Mg₄(SO₄)₃(SeO₄) in P-4m2, (310) facet by r²SCAN -> surface energy 0.47 J/m2